Formula & Symmetry & Theory & Remark & Excess enthalpy over a mechanical mixture of R$\bar{3}$ La$_3$Pt$_2$ and R$\bar{3}$ La$_3$Pd$_2$ [meV atom⁻¹] \\
\hline
La9Pd4Pt2 & P1 & PBE & doubtful: it includes the strain energy of another functional's geometry & -1.701 \\